DFT results

When K2NiF2Br2 in #12 is calculated with HSE06, the lowest Γ-point phonon frequency excluding acoustic modes (imaginary reported as negative) is 66.92 cm⁻¹. When CaPdAuZn in #160 is calculated with PBEsol, the electronic density of states near the Fermi level (within about 0.2 eV) is 0.359 states/eV per atom, the average vF is 8.030 10⁵ m/s, the Hill-averaged shear modulus GH is 27.80 GPa, the aggregate Young's modulus Y (VRH) is 72.12 GPa, the stiffness matrix element C11 is 137.3 GPa and the stiffness matrix element C12 is 62.32 GPa. We ran r2SCAN on Zr2Sn in I4/mmm (on the lattice of Ta2Sn) and found that its average nearest-neighbor distance is 2.906 angstrom and its avg. NN distance at the Zr site (14 neighbors) is 3.123 angstrom. When BiInO3 in Cm is calculated with AFQMC, the cohesion energy is 4.193 eV per atom. We ran HSE06 on lithium hydroselenide (LiHSe) in #38 (remark: doubtful: it includes the strain energy of another functional's geometry) and found that its E_form is -0.62 eV per atom. We ran PBEsol on LiCrBr4 in I-4 and found that its theoretical density is 3.623 g/cm3, its average nearest-neighbor distance is 2.383 angstrom, its length of lattice vector a is 6.406 angstrom, its unit-cell edge length c is 8.455 angstrom and its avg. NN distance at the Cr site (4 neighbors) is 2.350 angstrom. When Cd5Hg3S8 in #156 (under biaxial strain of -1% in the (0001) plane) is calculated with r2SCAN+D3(BJ)-ATM+SOC, the strain energy is 1.477 meV atom⁻¹ and the mean biaxial stress (tension positive) is -0.940 GPa. When Cs5CuAs2 in #166 is calculated with LDA, the E_form is -0.34 eV per atom. When Mg3Zn2SeTe4 in R3m is calculated with PET-OMAD-S (machine-learned potential), the volume per atom is 29.8 Å^3/atom. When CaMgTe2 in R-3m (-3.6% biaxial strain in the (0001) plane) is calculated with r2SCAN, the strain energy is 22.53 meV atom⁻¹ and the mean biaxial stress (tension positive) is -3.569 GPa. We ran r2SCAN on Lu2BiPO6 in #160 (remark: without LO-TO splitting) and found that its highest phonon wavenumber at q = 0 (without LO–TO splitting) is 808 cm⁻¹. We ran r2SCAN on Sc4HfTiIr6 in #12 (under biaxial strain of -1% in the (100) plane) and found that its lowest Γ-point phonon frequency excluding acoustic modes (imaginary reported as negative) is 61.05 cm⁻¹. We ran r2SCAN on KNaTl2O2 in #8 and found that its electron band mass is 0.41 m_0. We ran r2SCAN+D3(BJ)-ATM on CdMgSeTe in #24 and found that its E_form is -0.93 eV per atom. When SiGe3O8 in #1 is calculated with HSE06, the E_form is -1.98 eV per atom. When Cd2Si2AsN3 in #5 is calculated with PBEsol, the volume per atom is 14.2 Å^3/atom. We ran r2SCAN on Hf2GaBi3 in #115 and found that its lowest Γ-point phonon frequency excluding acoustic modes (imaginary reported as negative) is 57.56 cm⁻¹. When Pt2Cu3 in C2/m is calculated with EAM (force field), the Hill-averaged shear modulus GH is 46.08 GPa, the aggregate Young's modulus Y (VRH) is 127.0 GPa, the Poisson's ratio νH in the Hill approximation is 0.378, the polycrystalline longitudinal sound velocity is 3.878 km s⁻¹, the transverse elastic wave velocity in the polycrystal is 1.719 km s⁻¹ and the elastic Debye temperature θD is 249.8 K. When ZrAgPdAu in #47 (at the lattice parameters of ZrRhPdAu) is calculated with PBEsol, the electronic density of states near the Fermi level (within about 0.2 eV) is 1.386 states/eV per atom and the average vF is 2.236 10⁵ m/s. We ran PBEsol on FeP in I41md and found that its net spin moment is 0.56 μB per atom. When MgCd2STe2 in C2 is calculated with HSE06 (remark: doubtful), the E_form is -0.67 eV per atom. We ran PET-OMat-S+D3(BJ) (machine-learned potential) on RhInBr6 in #5 and found that its lowest Γ-point phonon frequency excluding acoustic modes (imaginary reported as negative) is 53.12 cm⁻¹. We ran PBEsol on Zr4LiCu in #65 and found that its E_form is 0.00 eV per atom. When Y2SSe2 in #166 is calculated with rVV10, the E_form is -1.93 eV per atom.